{"formula": "Au4Ca2SrBa", "sg": "R-3m", "xc": "DFT-r2SCAN", "N(EF) including spin-orbit coupling [per eV per atom]": 0.50}